Calculated properties

Q: What does HSE give for MgBa<sub>4</sub>Te<sub>5</sub> (No. 166)?
A: The lowest zone-center optical phonon frequency (negative if imaginary) is 32.32 cm-1.

Task: estimate the rVV10 result for w-BN (P63mc).
Answer: lowest zone-center optical phonon frequency (negative if imaginary) 476.1 cm-1, directionally averaged lattice thermal conductivity κ<sub>L</sub> at 300 K 561.5 W m⁻¹ K⁻¹, phonon thermal conductivity κ<sub>ph</sub> in the plane normal to c at 300 K 575.0 W m⁻¹ K⁻¹, lattice thermal conductivity parallel to c (300 K) 534.8 W m⁻¹ K⁻¹ and mean phonon thermal conductivity κ<sub>ph</sub> at 300 K, excluding phonon-isotope scattering 1079 W m⁻¹ K⁻¹
In experiments on BN (cubic, F-43m), the thermal conductivity is 6 W/(cm K) (300 K). In experiments on BN (hexagonal, P63/mmc), the thermal conductivity is 390 W/(m K) (in the basal plane, 298 K, bulk) and the thermal conductivity is 3 W/(m K) (along c, approximate value).

Task: estimate the r²SCAN+rVV10 result for ordered SnSSe<sub>0.5</sub>Te<sub>0.5</sub> (No. 156).
Answer: lowest zone-center optical phonon frequency (negative if imaginary) 22.44 cm-1

Task: estimate the GGA-PBEsol result for GeSiC (No. 44).
Answer: lowest zone-center optical phonon frequency (negative if imaginary) 117.5 cm-1

Task: estimate the GGA-PBEsol result for TaNbMoRh (P4mm).
Answer: lowest zone-center optical phonon frequency (negative if imaginary) 115.1 cm-1

Q: What does optPBE-vdW give for Ca<sub>3</sub>SiO (No. 74)?
A: The lowest zone-center optical phonon frequency (negative if imaginary) is 14.82 cm-1.

Q: What does GGA-PBEsol give for AuZr<sub>3</sub>N (No. 221)?
A: The lowest zone-center optical phonon frequency (negative if imaginary) is 86.41 cm-1.

Task: estimate the GGA-PBEsol result for CoCu<sub>2</sub> (No. 164).
Answer: lowest zone-center optical phonon frequency (negative if imaginary) 104.3 cm-1

Task: estimate the GGA-PBEsol result for PtPdSn4 (P4/mmm).
Answer: lowest zone-center optical phonon frequency (negative if imaginary) 67.74 cm-1

Task: estimate the EAM (force field) result for AlAu<sub>5</sub> (No. 65).
Answer: lowest zone-center optical phonon frequency (negative if imaginary) 67.56 cm-1

Q: What does HSE12s give for SnZnCa<sub>2</sub> (No. 123)?
A: The lowest zone-center optical phonon frequency (negative if imaginary) is 38.07 cm-1.

Task: estimate the r²SCAN result for TaAg<sub>3</sub>SSe<sub>3</sub> (No. 160).
Answer: lowest zone-center optical phonon frequency (negative if imaginary) 35.86 cm-1, directionally averaged lattice thermal conductivity κ<sub>L</sub> at 300 K 1.915 W m⁻¹ K⁻¹, phonon thermal conductivity κ<sub>ph</sub> in the plane normal to c at 300 K 1.766 W m⁻¹ K⁻¹, lattice thermal conductivity parallel to c (300 K) 2.214 W m⁻¹ K⁻¹ and mean phonon thermal conductivity κ<sub>ph</sub> at 300 K, excluding phonon-isotope scattering 1.923 W m⁻¹ K⁻¹

Task: estimate the GGA-PBEsol result for ScO<sub>2</sub> (No. 2).
Answer: lowest zone-center optical phonon frequency (negative if imaginary) 91.22 cm-1

Task: estimate the GGA-PBEsol result for CaMgO<sub>2</sub> (No. 166) (-0.8% isotropic strain within the (0001) plane).
Answer: lowest zone-center optical phonon frequency (negative if imaginary) 212.2 cm-1, average ε<sub>∞</sub> 3.681, static refractive index n(0) averaged over directions 1.919 and double refraction (n<sub>e</sub> − n<sub>o</sub>) 0.001

Task: estimate the PBE0 result for ordered Mg<sub>0.25</sub>Cd<sub>0.5</sub>Hg<sub>0.25</sub>Te (No. 6).
Answer: lowest zone-center optical phonon frequency (negative if imaginary) 24.81 cm-1

Q: What does HISS give for NiHg (No. 221) (-1.5% isotropic strain within the (001) plane)?
A: The lowest zone-center optical phonon frequency (negative if imaginary) is 181.4 cm-1.

Task: estimate the HSE result for Al<sub>4</sub>NP<sub>2</sub>Sb (No. 115).
Answer: lowest zone-center optical phonon frequency (negative if imaginary) 69.92 cm-1

Q: What does rVV10 give for HfSTe (P63mc)?
A: The lowest zone-center optical phonon frequency (negative if imaginary) is 17.63 cm-1.

Task: estimate the HSE result for Ni$_{3}$Al$_{2}$Bi (P$\bar{6}$m2, No. 187).
Answer: lowest zone-center optical phonon frequency (negative if imaginary) 103.8 cm-1

Task: estimate the r²SCAN result for Cs2KZrOH5 (I4mm) (+1% uniaxial strain along [100], other dimensions held).
Answer: lowest zone-center optical phonon frequency (negative if imaginary) 54.08 cm-1, average ε<sub>∞</sub> 2.979 and static refractive index n(0) averaged over directions 1.726

Q: What does GGA-PBEsol give for CdPb<sub>2</sub>S<sub>3</sub> (No. 71) (+1.5% isotropic strain within the (001) plane)?
A: The lowest zone-center optical phonon frequency (negative if imaginary) is -59.72 cm-1.

Q: What does rigid-ion Morse (force field) give for α-PbO2-type GeO<sub>2</sub> (applied [001]–[010] shear of +5.4%)?
A: The lowest zone-center optical phonon frequency (negative if imaginary) is 166.9 cm-1.

Task: estimate the PET-OMat-S (machine-learned potential) result for Al<sub>4</sub>NPSbAs (No. 82).
Answer: lowest zone-center optical phonon frequency (negative if imaginary) 104.0 cm-1

Q: What does Stillinger-Weber (force field) give for ordered CdS<sub>0.25</sub>Se<sub>0.5</sub>Te<sub>0.25</sub> (No. 160) (+1% isotropic strain within the (10-10) plane)?
A: The lowest zone-center optical phonon frequency (negative if imaginary) is 44.23 cm-1.

Task: estimate the GGA-PBEsol result for In<sub>2</sub>Te (No. 12) (-1.5% isotropic strain within the (001) plane).
Answer: lowest zone-center optical phonon frequency (negative if imaginary) 14.07 cm-1

Q: What does r²SCAN give for SnInSb (No. 186)?
A: The lowest zone-center optical phonon frequency (negative if imaginary) is 46.13 cm-1.

Q: What does MACE-MPA-0 (machine-learned potential) give for Al<sub>5</sub>Ru (No. 123)?
A: The lowest zone-center optical phonon frequency (negative if imaginary) is 71.59 cm-1.

Q: What does GGA-PBEsol give for Al<sub>3</sub>Co<sub>2</sub>Mo (No. 123)?
A: The lowest zone-center optical phonon frequency (negative if imaginary) is 134.3 cm-1.

Q: What does r²SCAN give for Hg2Cd2Se3Te (Pm) (+1.5% biaxial strain in the (100) plane, other dimensions held)?
A: The lowest zone-center optical phonon frequency (negative if imaginary) is 19.89 cm-1.

Q: What does PBEsol+SOC give for ordered Sn<sub>0.25</sub>Si<sub>0.75</sub> (No. 115) (external pressure of 1 GPa)?
A: The lowest zone-center optical phonon frequency (negative if imaginary) is 83.15 cm-1.

Task: estimate the HSE result for NbTiLa<sub>2</sub>Ge<sub>2</sub> (No. 115) (-1% isotropic strain within the (001) plane).
Answer: lowest zone-center optical phonon frequency (negative if imaginary) 82.66 cm-1

Task: estimate the r²SCAN+D3(BJ) result for La<sub>3</sub>KCs<sub>2</sub>Te<sub>6</sub> (No. 12).
Answer: lowest zone-center optical phonon frequency (negative if imaginary) 48.00 cm-1, average ε<sub>∞</sub> 5.528 and static refractive index n(0) averaged over directions 2.351